According to HSE06 hybrid DFT, Mo<sub>V</sub> in V<sub>2</sub>TaGe<sub>6</sub> [C222] (1 in 8) has a substitution energy of 0.17 eV.
At the r²SCAN+rVV10 level, Pb substituting for In (next to 2 Ir) in SrIrIn4 [Pmma] (1 in 16) (remark: doubtful: it includes the strain energy of another functional's geometry) shows a substitution energy of 0.80 eV.
At the r2SCAN meta-GGA level, Cd substituting for Cu in AgCuInGaSe4 [I-4] (1 in 4) shows a substitution energy of 0.23 eV.
At the r2SCAN meta-GGA level, Nb<sub>Al</sub> in L12 Al<sub>3</sub>Ti (1 in 24) shows a substitution energy of -0.06 eV.